Task: estimate the r2SCAN+rVV10 result for Nb(Hf) substitutional point defect at the 180° domain wall with (010) wall plane in FE orthorhombic Pca2_1 HfO2 (with the tetragonal pattern reversed and the polar layers in register, which is locally Pbca, charge +1, defect at (0, 0, 0) of the non-polar parent's cell, one defect per 53 Å² of wall, wall moving with oxygen crossing the cation plane) (remark: not checked against measurements).
Answer: barrier for the same area of wall without the defect 0.826 eV

Task: estimate the HSE06 on r2SCAN+rVV10 geometries result for Y_Hf–V_O complex at the 180° (010) domain wall in orthorhombic Pca2_1 Hf0.5Zr0.5O2 (with the tetragonal pattern reversed and the polar layers in register, which is locally Pbca, cations ordered in planes that alternate along c, charge +1, defect at (0, 0, 0) and (0.25, -0.25, 0.25) of the non-polar parent's cell, 3-fold O site, one defect per 53 Å² of wall, wall moving with oxygen crossing the cation plane) (remark: not checked against measurements).
Answer: barrier for the same area of wall without the defect 0.849 eV

Q: What does HSE06 on r2SCAN+rVV10 geometries give for N-for-O substitution at the (100) 180° domain wall of tetragonal PbTiO3 (with a and b clamped to SrTiO3, charge -1, defect at (0.5, 0, 0.5) of the non-polar parent's cell, one defect per 65 Å² of wall, wall moving held flat) (remark: not checked against measurements; may not be converged with the cell's length)?
A: The barrier for the same area of wall without the defect is 0.402 eV.

Task: estimate the LDA on r2SCAN+rVV10 geometries result for the Ce-on-Hf substitutional defect at a head-to-tail 90° domain wall parallel to (011) in polar o-phase (Pca21) HfO2 (a twin that exchanges b and c, by the operation (a,c,b), charge 0, defect at (0, 0, 0) of the non-polar parent's cell, one defect per 74 Å² of wall, wall moving with oxygen staying in its cation tetrahedron) (remark: not checked against measurements).
Answer: barrier for the same area of wall without the defect 0.088 eV

Task: estimate the r2SCAN+rVV10 result for Si in place of Hf at the 180° domain wall on (100) in polar orthorhombic (Pca21) HfO2 (with the tetragonal pattern kept and the polar layers in register, charge 0, defect at (0.5, 0, 0.5) of the non-polar parent's cell, one defect per 51 Å² of wall, wall moving with oxygen staying in its cation tetrahedron) (remark: not checked against measurements; depends on the cell's width).
Answer: barrier for the same area of wall without the defect 0.308 eV

Q: What does r2SCAN on r2SCAN+rVV10 geometries give for V_O at the 180° (010) domain wall in orthorhombic Pca2_1 HfO2 (with the tetragonal pattern reversed and the polar layers in register, which is locally Pbca, charge +2, defect at (0.25, 0.25, 0.25) of the non-polar parent's cell, 4-fold O site, one defect per 53 Å² of wall, wall moving with oxygen staying in its cation tetrahedron) (remark: not checked against measurements)?
A: The barrier for the same area of wall without the defect is 2.063 eV.

Q: What does r2SCAN+rVV10 give for aluminum substituting for zinc at the 180-degree domain wall on (10-10) in wurtzite ZnO (the zigzag inversion boundary IDB*, charge +1, one defect per 101 Å² of wall, wall moving held flat) (remark: not checked against measurements)?
A: The barrier for the same area of wall without the defect is 1.500 eV.

Q: What does LDA on r2SCAN+rVV10 geometries give for H_i⁺ bonded to O at the 180° domain boundary on the (100) plane in polar Pca2₁ Hf0.5Zr0.5O2 (with the tetragonal pattern reversed and the polar layers in register, cations ordered in planes that alternate along c, charge +1, defect at (0.25, 0.25, 0.25) of the non-polar parent's cell, 4-fold O site, one defect per 51 Å² of wall, wall moving with oxygen crossing the cation plane) (remark: not checked against measurements)?
A: The barrier for the same area of wall without the defect is 0.138 eV.